We ran PBEsol on Ru8Ga (I4/mmm) (on the lattice of Cu8Ga) and found that its density of states within about 0.2 eV of the Fermi level is 0.689 states/eV per atom, its shear modulus (Hill average) is 260.6 GPa, its Young's modulus (Hill average) is 680.3 GPa, its elastic constant C11 is 981.2 GPa, its elastic constant C12 is 331.9 GPa and its elastic constant C13 is 445.4 GPa.
We ran rVV10 on 1T-niobium ditelluride (-1.6% uniaxial deformation along [11-20]) and found that its density of states within about 0.2 eV of the Fermi level is 0.704 states/eV per atom, its mean Fermi velocity is 4.194 10⁵ m/s, its energy relative to the unstrained cell is 1.788 meV/atom and its uniaxial stress, positive in tension is -1.305 GPa.
We ran r2SCAN-L on CaNiO2 (P4/mmm) (at 4 GPa) (remark: doubtful: the average over energy may be far from the value at the Fermi level itself, and can even change the other way) and found that its density of states within about 0.2 eV of the Fermi level is 0.510 states/eV per atom.
When Mg5Au3 (Cmmm) is calculated with optPBE-vdW, the density of states within about 0.2 eV of the Fermi level is 0.294 states/eV per atom.